DFT results

Formula & Space group & Case & Theory & Remark & Result & expt. \\
\hline
rock-salt HfC & - & (0 0 1) surface plane, 20.9 Å thick & DFT (r2SCAN) & doubtful: it includes the strain energy of another functional's geometry & surface energy σ 1.87 J/m2 & HfC (phase not stated): mean surface energy = 1.825 J/m² (1773 K, multiphase equilibrium) \\
Ge₆SiC & P3m1, #156 & - & DFT-LDA & - & mean density of states in a window of roughly ±0.2 eV centred on EF 0.068 states/eV per atom & - \\
ordered CrMo₀.₇₅W₀.₂₅N₂ & P3̄m1, #164 & - & PET-OMat-S (machine-learned potential) & doubtful: the cell and its end members may not have kept one structure & ΔH_mix relative to CrMoN₂ (P3̄m1) and CrWN₂ (P3̄m1) -1.209 meV/atom & - \\
L12 TiZn₃ & - & - & LDA (VWN) & - & mean density of states in a window of roughly ±0.2 eV centred on EF 0.778 states/eV per atom; mean carrier speed at the Fermi energy 3.555 10⁵ m/s & - \\
Zr₂Ir & I4/mcm, #140 & (1 0 1) surface plane, 4.3 Å thick & DFT (PBEsol) & - & mean NN distance 2.572 Å; separation of the film's two opposite outermost atomic planes 2.641 Å; closest atom–atom distance 2.512 Å & - \\
Ga₂CS & R3m, #160 & - & HSE06@PBE & - & calculated widest band gap in the vicinity of the Fermi level 1.662 eV; calculated highest occupied to lowest unoccupied eigenvalue gap 1.662 eV & - \\
Li₂Mg & Cmcm, #63 & (1 0 0) surface plane, 12.2 Å thick & DFT (r2SCAN) & - & WF 3.39 eV & - \\
Mg4AlIn3 & R-3m & - & DFT (PBEsol) & - & calculated density 4.408 g/cm^3; mean NN distance 3.048 Å; a 6.520 Å; c lattice constant 14.38 Å; average distance d_avg from Al to the 12 nearest atoms 3.154 Å; average distance d_avg from In to the 12 nearest atoms 3.154 Å & - \\